Computed values

Ga1 In4 P5 (R3m), using the In$_4$GaAs$_5$ cell parameters by DFT (r2SCAN) -> average nearest-neighbor distance 2.580 Å, ⟨d⟩ from the P site to its 4 NNs 2.610 Å
Cd2 Hg2 S5 Zn1 (I$\bar{4}$m2), (001) plane strained biaxially by -1.5%, remaining dimensions unchanged by hybrid DFT (HSE06) -> average nearest-neighbor distance 2.472 Å, minimum distance from S to its nearest neighbors 2.361 Å, longest S–neighbour distance in the first coordination sphere 2.532 Å
CsRbCaCl4 (I4mm), +2.4% biaxial strain in the (001) plane, other dimensions held by DFT (r2SCAN) -> average nearest-neighbor distance 2.906 Å, minimum distance from Rb to its nearest neighbors 3.366 Å, longest Rb–neighbour distance in the first coordination sphere 3.889 Å
As5 Ga2 In3 (R3m), using the In$_3$Ga$_2$P$_5$ cell parameters by DFT (r2SCAN) -> average nearest-neighbor distance 2.443 Å, ⟨d⟩ from the As site to its 4 NNs 2.484 Å